Simulation summary

Formula	Space group	Case	Theory	Result
rhombohedral MgNi4Sb2	R-3m	-	GGA-PBEsol	ρ 7.559 g/cm^3; mean distance to the closest neighbouring atom 2.507 angstrom; lattice parameter along the a axis 4.079 angstrom; unit-cell parameter c 22.99 angstrom; average distance from the Mg site to its 14 nearest neighbors 3.272 angstrom
monoclinic BePb3SSe3	Cm	-	HSE	ρ 6.672 g/cm^3; mean distance to the closest neighbouring atom 2.508 angstrom; lattice parameter along the a axis 16.34 angstrom; b-axis length 4.015 angstrom; unit-cell parameter c 7.158 angstrom; ∠(a, c) of the conventional cell 107.5 °
rhombohedral C3Ge4PbTa6	R3m	-	r²SCAN	ρ 10.66 g/cm^3; mean distance to the closest neighbouring atom 2.283 angstrom; lattice parameter along the a axis 3.217 angstrom; unit-cell parameter c 84.49 angstrom; average Ta-site bond length (first coordination sphere) 2.426 angstrom
TiVCr2N4	P2/m	-	r²SCAN	ρ 5.848 g/cm^3; mean distance to the closest neighbouring atom 2.072 angstrom; lattice parameter along the a axis 5.125 angstrom; b-axis length 5.937 angstrom; unit-cell parameter c 7.246 angstrom; ∠(a, c) of the conventional cell 90.05 °
monoclinic AlGaNSb	Cm	ordered Cm structure with 58% unlike-atom pairs	r²SCAN	ρ 5.280 g/cm^3; mean distance to the closest neighbouring atom 2.122 angstrom; lattice parameter along the a axis 12.13 angstrom; b-axis length 7.333 angstrom; unit-cell parameter c 8.926 angstrom; ∠(a, c) of the conventional cell 132.5 °
rhombohedral C3CrTaW2	R3m	-	r²SCAN	ρ 13.79 g/cm^3; mean distance to the closest neighbouring atom 2.090 angstrom; lattice parameter along the a axis 3.042 angstrom; unit-cell parameter c 28.71 angstrom; average distance from the Cr site to its 3 nearest neighbors 1.929 angstrom
CsVN2	Fd-3m	-1% uniaxial strain along [110]	HSE	ρ 4.978 g/cm^3; mean distance to the closest neighbouring atom 2.194 angstrom; shortest N–neighbor distance in the first coordination shell 1.787 angstrom; distance from N to its farthest first-shell neighbor 1.793 angstrom; mean strain normal to the load axis 0.307 %
monoclinic Ag4OSSn2Te6Zn2	Cm	-	r²SCAN	ρ 5.950 g/cm^3; mean distance to the closest neighbouring atom 2.442 angstrom; lattice parameter along the a axis 12.59 angstrom; b-axis length 8.592 angstrom; unit-cell parameter c 8.328 angstrom; ∠(a, c) of the conventional cell 90.28 °